We ran PBEsol+D3(BJ) on a neutral S vacancy (site 2 of 3) in InGaS3 [P61] (30-atom cell, from the pure elements) (remark: doubtful: it includes the strain energy of another functional's geometry) and found that its defect formation energy is 2.42 eV.
When a neutral Pd-on-Rh antisite defect (Pd_Rh) (site 2 of 3) in PdRh5Y6 [Cmmm, #65] (36-atom cell, chemical potentials of the pure elements) is calculated with PET-OMat-S (machine-learned potential), the defect formation energy is -0.09 eV.
We ran r2SCAN+D3(BJ)-ATM on a neutral Ba vacancy (V_Ba) (14-fold site) in Ba9Ge4O [C2/m, #12] (28-atom cell, chemical potentials of the pure elements) and found that its defect formation energy is 2.33 eV.
When a neutral Mg vacancy (V_Mg) (next to 12 Cu, 1 Mg and 3 Y) in Cu8YMg3 [P1, #1] (36-atom cell, chemical potentials of the pure elements) is calculated with hybrid DFT (HSE06) (remark: doubtful: it includes the strain energy of another functional's geometry), the defect formation energy is 1.03 eV.
When neutral N at an interstitial site (N_i) in Zn2NbTi [P4/mmm, #123] (32-atom cell, chemical potentials of the pure elements) is calculated with r2SCAN+SOC, the defect formation energy is -1.83 eV.
We ran DFT (r2SCAN) on a neutral Ni-on-Mg antisite defect (Ni_Mg) in Ni9MgSb2 [P4/mmm, #123] (48-atom cell, chemical potentials of the pure elements) (remark: doubtful) and found that its defect formation energy is 0.74 eV.
When a neutral Ga-on-Sb antisite defect (Ga_Sb) in Ga4N2AsSb [P-4m2, #115] (32-atom cell, chemical potentials of the pure elements) is calculated with DFT (r2SCAN) (remark: doubtful), the defect formation energy is -0.54 eV.
We ran DFT-LDA on a neutral S vacancy (V_S) (site 1 of 4) in Zn7S4Se3 [Cm, #8] (28-atom cell, chemical potentials of the pure elements) (remark: doubtful: it includes the strain energy of another functional's geometry) and found that its defect formation energy is 4.35 eV.
When a neutral B-on-P antisite (site 6 of 6) in InAl3B2P6 [P1] (24-atom cell, from the pure elements) is calculated with r2SCAN+rVV10, the defect formation energy is 2.23 eV.
When a neutral Zr self-interstitial (Zr_i) in Al5ZrSc2 [I4/mmm, #139] (32-atom cell, chemical potentials of the pure elements) is calculated with hybrid DFT (HSE06) (remark: doubtful: it includes the strain energy of another functional's geometry), the defect formation energy is 2.64 eV.
When a neutral H interstitial in Ti7Co3 [P63mc] (40-atom cell, Ti-rich) is calculated with MACE-MPA-0 (machine-learned potential), the defect formation energy is -0.66 eV.
We ran r2SCAN+D3(BJ) on a neutral Sc vacancy (V_Sc) (13-fold site) in ZnSc3N [Imma, #74] (30-atom cell, chemical potentials of the pure elements) (remark: doubtful: it includes the strain energy of another functional's geometry) and found that its defect formation energy is 3.35 eV.